Rb<sub>2</sub>Cs<sub>3</sub>C<sub>6</sub> (C222<sub>1</sub>) by r2SCAN+rVV10 -> volume 41.5 Å³ per atom